DFT results

DFT (PBE) gives GeZrTi₂O₈ [Imm2] a density ρ of 4.852 g/cm³, a mean nearest-neighbour (NN) spacing of 1.949 Å, an a-axis length of 6.562 Å, a lattice parameter b of 6.648 Å, a lattice parameter c of 6.082 Å and a Ge-site bond length averaged over the 6 nearest neighbours of 1.942 Å.
DFT (PBEsol) gives Ni₃Ag₂Cu₃Pd₄ [P3m1] a density ρ of 10.56 g/cm³, a mean nearest-neighbour (NN) spacing of 2.491 Å, an a-axis length of 4.193 Å, a lattice parameter c of 10.41 Å and an average first-shell bond length around the Pd site of 2.738 Å.
r2SCAN+D3(BJ) predicts that AuInO2 [P4/mmm] has a density ρ of 9.739 g/cm³, a mean nearest-neighbour (NN) spacing of 2.214 Å, an a-axis length of 4.112 Å, a lattice parameter c of 3.466 Å and an In-site bond length averaged over the 4 nearest neighbours of 2.056 Å.
DFT (r2SCAN) predicts that AlBSb₂ [P3m1] has a density ρ of 4.929 g/cm³, a mean nearest-neighbour (NN) spacing of 2.414 Å, an a-axis length of 4.014 Å and a lattice parameter c of 20.38 Å.
DFT (r2SCAN) gives YAl₃N₄ [Pm3̄m] a density ρ of 4.529 g/cm³, a mean nearest-neighbour (NN) spacing of 2.179 Å, an a-axis length of 4.359 Å and an Y-site bond length averaged over the 6 nearest neighbours of 2.179 Å.
PBE+D3(BJ) gives BiTaC₂ [R3m] a density ρ of 9.279 g/cm³, a mean nearest-neighbour (NN) spacing of 2.121 Å, an a-axis length of 3.463 Å, a lattice parameter c of 21.40 Å and a Ta-site bond length averaged over the 4 nearest neighbours of 2.061 Å.
DFT (PBEsol) gives Cd4HgSe5 [R3m] a density ρ of 6.110 g/cm³, a mean nearest-neighbour (NN) spacing of 2.640 Å, an a-axis length of 4.317 Å, a lattice parameter c of 52.79 Å and a Se-site bond length averaged over the 4 nearest neighbours of 2.642 Å.
DFT (PBE) gives TiBiSc₂O₆ [R32] a density ρ of 5.702 g/cm³, a mean nearest-neighbour (NN) spacing of 2.011 Å, an a-axis length of 5.618 Å, a lattice parameter c of 14.15 Å and a Bi-site bond length averaged over the 3 nearest neighbours of 2.293 Å.
DFT (PBEsol) gives beta-LiPb [Pm-3m] (-2.4% uniaxial strain along [110]) a density ρ of 8.344 g/cm³, a mean nearest-neighbour (NN) spacing of 2.993 Å, a minimum first-shell distance around Li of 2.993 Å, a longest Li–X distance (X = first-shell neighbor) of 3.058 Å and an average transverse strain of 0.723 %.
DFT (PBE) gives HfC (hafnium(IV) carbide) [P6₃mc] a density ρ of 10.03 g/cm³, a mean nearest-neighbour (NN) spacing of 2.161 Å, an a-axis length of 3.665 Å, a lattice parameter c of 10.85 Å and a Hf-site bond length averaged over the 4 nearest neighbours of 2.181 Å. As measured, HfC (fcc, Fm-3m) has a density of 12.76 g/cm³.
DFT (PBE) predicts that ordered Sr₀.₅Ca₀.₅TiO₃ [Fm3̄m] has a density ρ of 4.417 g/cm³, a mean nearest-neighbour (NN) spacing of 2.120 Å, an a-axis length of 7.832 Å and a Ca-site bond length averaged over the 12 nearest neighbours of 2.769 Å.
DFT (PBEsol) predicts that Hf2ZrTiSe8 [I-4] has a density ρ of 6.823 g/cm³, a mean nearest-neighbour (NN) spacing of 2.547 Å, an a-axis length of 6.429 Å, a lattice parameter c of 13.28 Å and an average first-shell bond length around the Se site of 2.612 Å.